DFT results

With EV93, we obtain for Pd₂Rh₅Ru (I4/mmm, no. 139) a density of states N(E) averaged over approximately EF ± 0.4 eV of 1.337 states/eV per atom.